DFT results

HSE06 hybrid DFT gives the Zn<sub>Si</sub>–Fe<sub>i</sub> center in elemental silicon (charge 0, spin 2, about Cs symmetry, nucleus: Si with 4 Si at 2.34 to 2.41 Å and 1 Fe at 2.48 Å, 2.48 Å from the atom with the most spin, mean of 2 alike) (remark: the isotropic part lacks core polarization) an isotropic HFCC of ²⁹Si of 3.25 MHz and a ²⁹Si dipolar hyperfine coupling T (A∥ = a<sub>iso</sub> + 2T) of 0.95 MHz.
DD-PBE0 on HSE06 geometries predicts that the Mg<sub>Si</sub>–H<sub>i</sub> center in 4H-carborundum (4H polytype, charge 0, spin 1/2, on the quasi-cubic site of Si, about C1 symmetry, nucleus: Si with 4 C at 1.85 to 1.89 Å, 1.85 Å from the atom with the most spin, the higher in isotropic coupling's size of 2 such) (remark: the isotropic part lacks core polarization) has an isotropic HFCC of ²⁹Si of 26.2 MHz and a ²⁹Si dipolar hyperfine coupling T (A∥ = a<sub>iso</sub> + 2T) of -1.46 MHz.
PBEsol on HSE06 geometries predicts that the point defect Ge<sub>N</sub> in β-trisilicon tetranitride (No. 176) (charge 0, spin 1/2, on the N site with 3 Si at a mean 1.73 Å, about C3h symmetry, nucleus: Si with 4 N at 1.74 to 1.76 Å, 3.37 Å from the atom with the most spin, mean of 6 alike) (remark: this charge is never the stable one; the isotropic part lacks core polarization) has an isotropic HFCC of ²⁹Si of 2.50 MHz and a ²⁹Si dipolar hyperfine coupling T (A∥ = a<sub>iso</sub> + 2T) of -0.29 MHz.
r2SCAN on HSE06 geometries gives the B<sub>Si</sub>–Ge<sub>Si</sub> center in α-quartz silicon dioxide (No. 154) (charge 0, spin 1/2, about C1 symmetry, nucleus: Si with 4 O at 1.61 Å, 4.26 Å from the atom with the most spin) (remark: the isotropic part lacks core polarization) an isotropic HFCC of ²⁹Si of -0.35 MHz and a ²⁹Si dipolar hyperfine coupling T (A∥ = a<sub>iso</sub> + 2T) of -0.28 MHz.
r2SCAN on HSE06 geometries gives O on N's site next to interstitial H in Si2N2O (Cmc21) (charge -1, spin 1/2, about C1 symmetry, nucleus: Si with 1 O at 1.63 Å and 3 N at 1.73 Å, 4.99 Å from the atom with the most spin) (remark: this charge is never the stable one; the isotropic part lacks core polarization) an isotropic HFCC of ²⁹Si of -26.7 MHz and a ²⁹Si dipolar hyperfine coupling T (A∥ = a<sub>iso</sub> + 2T) of -1.44 MHz.